DFT results

## ordered Ta0.5Nb0.5N (space group #187)
PBE results
density of states within about 0.2 eV of the Fermi level: 0.068 states/eV per atom
shear modulus (Hill average): 229.1 GPa
Young's modulus (Hill average): 557.2 GPa
elastic constant C11: 604.8 GPa
elastic constant C12: 199.8 GPa
elastic constant C13: 138.1 GPa

## RuPt (space group P4/mmm), -0.8% biaxial strain in the (001) plane
WC results
density of states within about 0.2 eV of the Fermi level: 1.363 states/eV per atom
mean Fermi velocity: 4.783 10⁵ m/s
energy relative to the unstrained cell: 2.553 meV/atom
mean in-plane stress, positive in tension: -3.679 GPa

## C2HgTi2 (space group #99), +1.5% uniaxial strain along [110], other dimensions held
PBE results
density of states within about 0.2 eV of the Fermi level: 0.305 states/eV per atom
energy relative to the unstrained cell: 2.803 meV/atom
uniaxial stress, positive in tension: 3.492 GPa

## AsGa4NP2 (space group #160)
PBE results
density of states within about 0.2 eV of the Fermi level: 0.067 states/eV per atom

## MoSi4Ti (space group #38), +3% biaxial strain in the (001) plane
LDA results
density of states within about 0.2 eV of the Fermi level: 0.709 states/eV per atom

## NbMoRu2 (space group P4/mmm)
PBEsol results
density of states within about 0.2 eV of the Fermi level: 1.091 states/eV per atom

## AsClHg2 (space group #160)
PBE results
density of states within about 0.2 eV of the Fermi level: 0.165 states/eV per atom

## Hf2CN (space group Pmmn), -2.4% biaxial strain in the (100) plane
PBE results
density of states within about 0.2 eV of the Fermi level: 0.198 states/eV per atom
energy relative to the unstrained cell: 27.10 meV/atom
mean in-plane stress, positive in tension: -14.93 GPa

## NiRu (space group #123)
revPBE results
density of states within about 0.2 eV of the Fermi level: 1.428 states/eV per atom
mean Fermi velocity: 3.625 10⁵ m/s

## FeMnNi (space group #156), +1.8% shear strain between [0001] and [1-100]
vdW-DF-cx results
density of states within about 0.2 eV of the Fermi level: 1.320 states/eV per atom
mean Fermi velocity: 2.732 10⁵ m/s

## Pt3Al (space group Pm-3m)
PBEsol results
density of states within about 0.2 eV of the Fermi level: 0.654 states/eV per atom
mean Fermi velocity: 3.866 10⁵ m/s

## Br3Cl3Cs2Os (space group #42)
PBE results
density of states within about 0.2 eV of the Fermi level: 0.643 states/eV per atom
spin polarisation near the Fermi level: -99.97 %
largest spin moment on one atom: 1.465 μB

## FeNi2Pd (space group #123)
LDA results
density of states within about 0.2 eV of the Fermi level: 0.822 states/eV per atom
spin polarisation near the Fermi level: -62.51 %
largest spin moment on one atom: 2.876 μB

## HgSb3 (space group I4/mmm), on the lattice of HgBi3
vdW-DF-cx results
remark: doubtful
density of states within about 0.2 eV of the Fermi level: 0.549 states/eV per atom

## HfN2Nb (space group #12), -1.2% uniaxial strain along [100]
PBE results
density of states within about 0.2 eV of the Fermi level: 0.343 states/eV per atom
energy relative to the unstrained cell: 2.067 meV/atom
uniaxial stress, positive in tension: -5.003 GPa

## tungsten silicide (space group #225)
r2SCAN results
density of states within about 0.2 eV of the Fermi level: 0.737 states/eV per atom
energy relative to the P6222 structure: 844.1 meV/atom

## AgLi2Sn (space group #216)
PBEsol results
density of states within about 0.2 eV of the Fermi level: 0.261 states/eV per atom
mean Fermi velocity: 10.23 10⁵ m/s

## BrFeNiSb (space group #156)
PBEsol results
density of states within about 0.2 eV of the Fermi level: 1.274 states/eV per atom
mean Fermi velocity: 1.765 10⁵ m/s
spin polarisation near the Fermi level: -65.26 %
largest spin moment on one atom: 2.069 μB

## C2SiTa3 (space group #164)
PBEsol results
density of states within about 0.2 eV of the Fermi level: 0.452 states/eV per atom

## IrAl2 (space group P4/mmm), +1% uniaxial strain along [110]
PBEsol results
density of states within about 0.2 eV of the Fermi level: 0.327 states/eV per atom
mean Fermi velocity: 8.355 10⁵ m/s
energy relative to the unstrained cell: 0.545 meV/atom
uniaxial stress, positive in tension: 1.073 GPa

## TaWS2Te2 (space group Cm)
rev-vdW-DF2 results
density of states within about 0.2 eV of the Fermi level: 0.695 states/eV per atom

## titanium monosilicide (space group #65), +3% biaxial strain in the (001) plane
PBE results
density of states within about 0.2 eV of the Fermi level: 0.647 states/eV per atom
mean in-plane stress, positive in tension: 5.205 GPa

## Fe5Co4Ni (space group R-3m), +2.25% biaxial strain in the (0001) plane
rSCAN results
remark: doubtful: the average over energy may be far from the value at the Fermi level itself, and can even change the other way
density of states within about 0.2 eV of the Fermi level: 0.797 states/eV per atom
spin polarisation near the Fermi level: -66.10 %

## PdZn3 (space group #187), on the lattice of PdAg3
WC results
remark: doubtful
density of states within about 0.2 eV of the Fermi level: 0.410 states/eV per atom
mean Fermi velocity: 6.745 10⁵ m/s